First-principles data

Task: estimate the ωB97X-D3(BJ) result for the product complex of the gas-phase ligand exchange RuCl4 + AlH3 → RuHCl3 + AlH2Cl (singlet).
Answer: r(Ru–Al) for the extra bond linking the two reactants 2.60 Å, order of the additional ruthenium-aluminum bond between the two reacting species from Mayer analysis 0.43, r(Ru–H) for the extra bond linking the two reactants 1.57 Å, order of the additional ruthenium-hydrogen bond between the two reacting species from Mayer analysis 0.71, r(Cl–Al) for the extra bond linking the two reactants 2.17 Å and order of the additional chlorine-aluminum bond between the two reacting species from Mayer analysis 0.82